Calculated properties

- β-silicon nitride, Ti at the Si position (Ti_Si), charge -1, spin 1/2, about Cs symmetry, nucleus: N with 2 Si at 1.67 to 1.68 Å and 1 Ti at 1.93 Å, 1.93 Å from the atom with the most spin, mean of 2 alike: hybrid DFT (HSE06) isotropic ¹⁴N hyperfine coupling a -4.11 MHz, axial ¹⁴N hyperfine coupling b (A∥ = a + 2b) -0.66 MHz, quadrupole coupling eQVzz/h of ¹⁴N 1.29 MHz, field-gradient asymmetry η 0.14, net spin on the atom (in its Voronoi cell) 0.015 electrons, net s spin on the atom (in its PAW sphere) -0.002 electrons
- w-aluminum nitride, missing Al atom (v_Al), charge -2, spin 1/2, about Cs symmetry, nucleus: N with 3 Al at 1.87 to 1.88 Å, with the most spin: PBEsol on HSE06 geometries isotropic ¹⁴N hyperfine coupling a 19.3 MHz, axial ¹⁴N hyperfine coupling b (A∥ = a + 2b) 27.5 MHz, quadrupole coupling eQVzz/h of ¹⁴N 3.76 MHz, net spin on the atom (in its Voronoi cell) 0.609 electrons
- hexagonal gallium nitride, vacancy–Ge defect pair (v_Ga–Ge_Ga), charge +1, spin 3/2, about C1 symmetry, nucleus: N with 3 Ga at 1.92 to 1.94 Å, 3.6 Å from the atom with the most spin, mean of 2 alike: r²SCAN on HSE06 geometries (remark: the ground state is unsure; in a test radical the isotropic part was over 25% off the all-electron value) isotropic ¹⁴N hyperfine coupling a 20.0 MHz, axial ¹⁴N hyperfine coupling b (A∥ = a + 2b) 12.4 MHz
- sinoite (disilicon dinitride oxide), B at the Si position (B_Si), charge 0, spin 1/2, about C1 symmetry, nucleus: N with 1 B at 1.56 Å and 2 Si at 1.72 Å, 2.6 Å from the atom with the most spin: r²SCAN on HSE06 geometries (remark: in a test radical the isotropic part was over 25% off the all-electron value) isotropic ¹⁴N hyperfine coupling a 3.10 MHz, axial ¹⁴N hyperfine coupling b (A∥ = a + 2b) 3.90 MHz